Simulation summary

formula & symmetry & case & method & remark & calculated bandgap [eV] & expt. \\
\hline
Cs4TeSSe4 & Cm & - & WC & - & 0.91 & - \\
rhombohedral HfSnS$_2$ & R$\bar{3}$m, No. 166 & (11$\bar{2}$0)-oriented surface, slab thickness = 13.9 Å & GGA-PBEsol & - & 0.00 & - \\
monoclinic V$_2$CdBr$_6$ & C2/m, No. 12 & - & LDA & - & 0.74 & - \\
monoclinic BaLaCuS$_3$ & P2$_1$/m, No. 11 & (010)-oriented surface, slab thickness = 8.1 Å & HSE & - & 2.56 & - \\
InAl3P4 & Cm & (010) surface, 5.9 Å film & GW (G0W0 from PBEsol) & - & 2.50 & - \\
tetragonal MnAl$_3$ & P4$_2$/mnm, No. 136 & (100)-oriented surface, slab thickness = 9.3 Å & r²SCAN & doubtful & 0.00 & bulk MnAl3 (phase not stated): band gap 0 eV (metallic, no gap) \\
orthorhombic Cd$_2$HgTe$_3$ & Imm2, No. 44 & (010)-oriented surface, slab thickness = 13.8 Å & MS-PBEl & - & 0.89 & - \\
rhombohedral Al$_9$Ni$_4$Pt$_2$ & R3, No. 146 & - & GGA-PBEsol & - & 0.00 & - \\
MgLaSc2Pd4 intermetallic & R-3m & (11-20) face, d_slab = 9.1 Å & r²SCAN & - & 0.00 & - \\
monoclinic Cs$_2$Ga$_2$As$_2$O & C2/m, No. 12 & (110)-oriented surface, slab thickness = 3.8 Å & HISS+SOC & - & 2.24 & - \\
tetragonal CoNi$_5$ & P4/mmm, No. 123 & (110)-oriented surface, slab thickness = 6.9 Å & HSE12 & - & 0.00 & - \\
rhombohedral CaPtAl$_2$ & R3m, No. 160 & (11$\bar{2}$0)-oriented surface, slab thickness = 4.3 Å & GGA-PBEsol & - & 0.00 & - \\
InGaAl3As5 & Cm & - & HSE & - & 1.89 & - \\
monoclinic Y$_2$Ti$_2$Ga$_2$B & C2/m, No. 12 & - & HSE & - & 0.00 & - \\
orthorhombic Ti$_2$RuCoSi$_2$ & Pmn2$_1$, No. 31 & - & HISS & - & 0.00 & - \\
β-UCdO$_4$ & - & - & LDA+SOC & - & 1.66 & - \\